Computed values

V7SbO12 [C2/m]
functional: DFT (r2SCAN)
net magnetic moment: 0.70 μB per atom

Mn3Fe3GaGe [P4mm, no. 99], +1.5% (001) biaxial strain
functional: DFT-PBEsol
net magnetic moment: 1.51 μB per atom

Co2NiMn [I4/mmm, no. 139]
functional: rSCAN
net magnetic moment: 2.00 μB per atom

Fe2PtNi9 [P4/mmm, no. 123], +3% (001) biaxial strain
functional: DFT (r2SCAN)
net magnetic moment: 1.09 μB per atom

thortveitite-type Mn2P2O7 [C2/m]
functional: DFT (LDA)
net magnetic moment: 0.91 μB per atom

CuFeOTe [P4/nmm]
functional: SCAN
net magnetic moment: 1.06 μB per atom

Zr2Fe3Ge [P63/mmc, no. 194], ferromagnetic (0001) sheets with alternating magnetization
functional: DFT (r2SCAN)
net magnetic moment: 0.00 μB per atom

EuMnCoAs2 [I-4m2, no. 119], +1.2% uniaxial deformation along [110]
functional: DFT-PBEsol
net magnetic moment: 1.37 μB per atom

CaScFe4 [F-43m, no. 216]
functional: rev-vdW-DF2
net magnetic moment: 0.89 μB per atom

Co6Pd [P-3m1, no. 164]
functional: DFT (LDA)
net magnetic moment: 1.39 μB per atom

B2 NiMn
functional: revPBE
net magnetic moment: 2.17 μB per atom

Fe3Co [Pm-3m], on the lattice of Fe3Pt
functional: DFT-PBE
net magnetic moment: 2.44 μB per atom
expt.: unstrained Fe3Co (phase not stated): saturation moment per atom 2.5 μB (approximate peak value of Fe-Co alloys near this composition)

LiCr3Mn2O8 [R-3m, no. 166]
functional: DFT (r2SCAN)
net magnetic moment: 1.21 μB per atom

tetragonal spinel manganese(II,III) oxide
functional: HSEsol
remark: not the ground state
net magnetic moment: 1.86 μB per atom
expt.: saturation moment per atom 0.267 μB (in a field of 10 kOe)

manganese diselenide [Pnma, no. 62]
functional: DFT-PBE
net magnetic moment: 0.00 μB per atom
expt.: MnSe2 (P-3m1): saturation moment per atom 1.3 μB (monolayer, film, approximate, MBE-grown on GaSe-seeded GaAs)

Mn3Fe5 [Cmm2, no. 35], [100]–[001] shear strain: +2.25%
functional: DFT-PBEsol
net magnetic moment: 1.63 μB per atom